## Rh(111) (clean surface), Cl atom (bonded to 3 Rh of the surface) of the adsorbed product of the step MoOCl4 → MoOCl3* + Cl*, 1.01 nm⁻² coverage
r2SCAN+rVV10 results
remark: the product may have lower forms
shortest bond length Cl-Rh (to the surface): 2.43 Å
longest bond length Cl-Rh (to the surface): 2.45 Å
height above the adsorbate-free surface's top heavy atom: 1.9 Å